DFT results

MgSnSeTe in No. 187, external pressure of 1.5 GPa | r2SCAN meta-GGA | theoretical E_g 0.00 eV
NiSnN2 in No. 156 | DFT (PBE) | crystallographic density D_x 6.521 g/cm^3 | average nearest-neighbor distance 2.015 Å | unit-cell parameter a 3.255 Å | c lattice constant 5.699 Å | Ni-site bond length averaged over the 4 nearest neighbours 1.976 Å